First-principles data

crystal & theory & remark & activation barrier relative to the adsorbed reactant [eV] \\
\hline
CH$_{3}$C(CH$_{3}$)NCCH$_{2}$(ads) → CH$_{3}$C(CH$_{2}$)NCCH$_{2}$(ads) + H(ads) on Si-terminated NiSi$_{2}$(111) & r2SCAN+rVV10//rev-vdW-DF2 & the same calculation in rev-vdW-DF2 missed its lab check & 0.83 \\